Calculated properties

Q: What does DFT-HSE06 give for rhombohedral Sb [R-3m] (+1.12% shear strain between [1-100] and [0001])?
A: The lowest ω$_{opt}$(Γ) (< 0 if imaginary) is 128.0 cm^-1.

Q: What does DFT-HSE06 give for rhenium boride (ReB$_{2}$) [R$\bar{3}$m] ((10$\bar{1}$0) biaxial strain, ε = +1.6%)?
A: The calculated electronic band gap is 0.0 eV.

Task: estimate the HISS result for W$_{8}$Hg intermetallic [I4/mmm] (uniaxial strain ε = +2.4% along [001]).
Answer: mean atomic volume 16 Å³ per atom

Task: estimate the DFT-PBEsol result for MgInGaTe2S2 [P1].
Answer: E$_{f}$ -0.6 eV atom⁻¹